Crystal	Case	Theory	Remark	Result
elementary step cyclo[C(O)CH2CH2CHCHCH2CH2CH]* + O* -> cyclo[C(O)CH2CHCHCHCH2CH2CH]* + OH* on the Cu(111) surface	-	harmonic transition-state theory on r2SCAN+rVV10//rev-vdW-DF2	the same calculation in rev-vdW-DF2 missed its lab check on barriers	log10 of the forward rate constant in s⁻¹ (200 °C, per site at unit coverages) 8.3; log10 of the forward rate constant in s⁻¹ (300 °C, per site at unit coverages) 9.0; log10 of the forward rate constant in s⁻¹ (400 °C, per site at unit coverages) 9.5; log10 of the backward rate constant in s⁻¹ (300 °C, per site at unit coverages) 4.9
the reaction TiF4* + Al* → TiF3* + AlF* on Al-terminated Al3Ti(110)	-	harmonic transition-state theory on r2SCAN+rVV10//rev-vdW-DF2	the same calculation in rev-vdW-DF2 missed its lab check on barriers; may include the slab's own magnetism; the saddle is only one stage's, and another may be higher; DFT didn't follow the whole path	log10 of the forward rate constant in s⁻¹ (200 °C, per site at unit coverages) 4.3; log10 of the forward rate constant in s⁻¹ (300 °C, per site at unit coverages) 5.8; log10 of the forward rate constant in s⁻¹ (400 °C, per site at unit coverages) 6.9; log10 of the backward rate constant in s⁻¹ (300 °C, per site at unit coverages) 8.6
the reaction Rh(cod)(Cp)* → Rh(cyclo[CH2CH2CHCHCH2CHCHCH])(Cp)* + H* on Rh(111)	cod: 1,5-cyclooctadiene	harmonic transition-state theory on rev-vdW-DF2	this method missed its lab check on barriers	log10 of the forward rate constant in s⁻¹ (200 °C) 5.7; log10 of the forward rate constant in s⁻¹ (300 °C) 7.0; log10 of the forward rate constant in s⁻¹ (400 °C) 8.0; log10 of the reaction probability per collision from the gas (300 °C) 0.0
reaction Ti(N(CH3)2)2Cl2* → Ti(N(CH3)2)Cl2* + N(CH3)2* on Si-terminated C54-TiSi2(111) precovered with 17.6 Si per nm²	cell cross-section 1.36 nm^2	harmonic transition-state theory on optB88-vdW//rev-vdW-DF2	the same calculation in rev-vdW-DF2 missed its lab check on clean surfaces' barriers; the surface itself rearranges; the layer rearranges into a lower form than its reference; the layer has a lower arrangement that the search missed; the saddle has no imaginary mode on a rigid slab; counts from the reactant's rearranged layer; the search may have missed a lower arrangement of the layer; DFT didn't follow the whole path	log10 of the forward rate constant in s⁻¹ (200 °C) 10.7; log10 of the forward rate constant in s⁻¹ (300 °C) 10.9; log10 of the forward rate constant in s⁻¹ (400 °C) 11.0; log10 of the backward rate constant in s⁻¹ (300 °C, per site at unit coverages) -1.7
cyclo[CH2CH2CH2CH2CH](a) → cyclo[CH2CH2CH2CHCH](a) + H(a) step on a CoSi2(111) slab with Si termination	-	harmonic transition-state theory on optB88-vdW//rev-vdW-DF2	the same calculation in rev-vdW-DF2 missed its lab check on barriers	log10 of the forward rate constant in s⁻¹ (200 °C) 2.3; log10 of the forward rate constant in s⁻¹ (300 °C) 4.2; log10 of the forward rate constant in s⁻¹ (400 °C) 5.5; log10 of the backward rate constant in s⁻¹ (300 °C, per site at unit coverages) 8.3
breakdown of Mo(C6H6)(CO)2 already adsorbed on molybdenum (110) into Mo(C6H6)(CO)* and CO*	-	harmonic transition-state theory on r2SCAN+rVV10//rev-vdW-DF2	the same calculation in rev-vdW-DF2 missed its lab check on barriers; the saddle has no imaginary mode on a rigid slab; the barrier may be too low, as DFT didn't follow the whole path	log10 of the forward rate constant in s⁻¹ (200 °C) 6.3; log10 of the forward rate constant in s⁻¹ (300 °C) 7.5; log10 of the forward rate constant in s⁻¹ (400 °C) 8.3
reaction Ru(C2H5)Cp(CO)2* → Ru(cyclo[CCHCHCHCH])(C2H5)(CO)2* + H* on Ru(0001) precovered with 10.1 H per nm²	cell cross-section 1.59 nm^2	harmonic transition-state theory on r2SCAN+rVV10//rev-vdW-DF2	the same calculation in rev-vdW-DF2 missed its lab check on clean surfaces' barriers; the search may have missed a lower arrangement of the layer; may be too fast, as any rise to the separated fragments isn't counted	log10 of the forward rate constant in s⁻¹ (200 °C) 9.6; log10 of the forward rate constant in s⁻¹ (300 °C) 10.0; log10 of the forward rate constant in s⁻¹ (400 °C) 10.4; log10 of the reaction probability per collision from the gas (300 °C, if the layer doesn't block it) 0.0
the reaction Ni(CO)2* → Ni(CO)* + CO* on Ni/Si-terminated NiSi(111)	-	harmonic transition-state theory on RPBE//rev-vdW-DF2	no saddle was found on the path	log10 of the forward rate constant in s⁻¹ (200 °C) 10.1; log10 of the forward rate constant in s⁻¹ (300 °C) 10.6; log10 of the forward rate constant in s⁻¹ (400 °C) 11.0; log10 of the backward rate constant in s⁻¹ (300 °C, per site at unit coverages) 7.4